First-principles data

1. reactant complex of the gas-phase ligand exchange Al(CH3)2Cl + Al(CH3)2Cl → Al(CH3)Cl2 + Al(CH3)3, singlet: ωB97X-D3(BJ) Al-C distance (bond that the reaction breaks) 1.94 Å, Al-C Mayer bond order (bond that the reaction breaks) 1.13, Al-Cl distance (bond that the reaction breaks) 2.30 Å, Al-Cl Mayer bond order (bond that the reaction breaks) 0.62, Al-Cl distance (bond that the reaction forms) 2.30 Å, Al-Cl Mayer bond order (bond that the reaction forms) 0.62
2. gas-phase formation of AlH(C$_2$H$_5$)(CH$_3$) and Al(C$_2$H$_5$)$_2$(CH$_3$) from AlH(CH$_3$)$_2$ and Al(C$_2$H$_5$)$_3$ via ligand exchange: ωB97X-D3(BJ) Al-C distance (reacting bond in the first reactant) 1.95 Å, Al-C Mayer bond order (reacting bond in the first reactant) 1.06, Hirshfeld charge on the Al in the first reactant 0.55 e, Al-C distance (reacting bond in the second reactant) 1.96 Å, Al-C Mayer bond order (reacting bond in the second reactant) 1.03, Hirshfeld charge on the Al in the second reactant 0.57 e
3. gaseous AlMe(OH2)⁻, doublet, in loosely held pieces, anion of: aqua(methyl)aluminium: ωB97X-D3(BJ) (remark: more diffuse functions might bind the anion more; the ion is at best metastable) Al-C distance 2.043 Å, Al-O distance 3.527 Å
4. gaseous Al(CH2Ph)Cl2⁺, doublet, cation of: (benzyl)dichloroaluminium: ωB97X-D3(BJ) Al-C distance (center to ligand) 2.050 Å, Al-Cl distance (center to ligand) 2.046 Å, C-Al-Cl angle 115 degrees, Cl-Al-Cl angle 131 degrees